rhombohedral NaLa2FeO6 [R-3], Mn incorporated on the Fe sublattice (Mn_Fe), 1 out of 4 | mBEEF (remark: doubtful: it includes the strain energy of another functional's geometry) | substitution energy: -0.84 eV
(100) tetragonal V5Al3 surface [I4/mmm], slab thickness = 9.1 Å | DFT-r2SCAN | density of states within about 0.2 eV of the Fermi energy: 0.825 states/eV per atom
(100) tetragonal Nb2Ni surface [I4/mcm], slab thickness = 12.3 Å | MACE-MPA-0 (machine-learned potential) | E_surf: 2.37 J/m^2
monoclinic InGa3Al2P6 [C2] | DFT-HSE06 | smallest interatomic separation: 2.364 Å
monoclinic InGa5TeSe3S2 [Cm] | r²SCAN+D3(BJ) | mass density: 4.834 g/cm3 | average nearest-neighbor distance: 2.424 Å | lattice constant a: 16.56 Å | b-axis lattice constant: 3.798 Å | c lattice constant: 12.13 Å | conventional-cell β: 126.6 degrees
(0001) trigonal YbAl2Ge2 surface [P-3m1], slab thickness = 13.5 Å | r²SCAN+SOC | E_surf: 0.90 J/m^2
tetragonal Na3TaS4 [I-42m] | DFT-r2SCAN | directionally averaged hole effective mass (harmonic mean): 3.628 m₀
3R-LaCuO2, Rh incorporated on the Cu sublattice (Rh_Cu), 1 out of 8 | DFT-HSE06 | computed HOMO-LUMO energy gap ΔEHL: 2.271 eV | net spin magnetization integrated over the cell: 2 μB | largest local magnetic moment (spin contribution): 1.647 μB
(100) tetragonal Na2ZnSiSe4 surface [I-4], slab thickness = 13.3 Å | PET-MAD-S 1.6 (machine-learned potential) | E_surf: 0.30 J/m^2
monoclinic Ga7P4As3 [Cm], Si incorporated on the Ga sublattice (Si_Ga) (site 7 of 7), 1 out of 14 | DFT-r2SCAN | lattice constant a: 16.87 Å | b-axis lattice constant: 3.976 Å | c lattice constant: 9.538 Å | average bond length at the dopant site (4 nearest neighbors): 2.313 Å | ΔV/V (per-atom volumes): -0.254 %
rhombohedral CrTi2ZrN4 [R3m] | DFT-PBEsol | lattice constant a: 3.044 Å | c lattice constant: 28.93 Å | mass density: 6.327 g/cm3 | average nearest-neighbor distance: 2.110 Å | smallest interatomic separation: 2.057 Å
Zr3O2 [R-3c] | DFT-PBEsol | cell volume per atom: 14.0 Å³/atom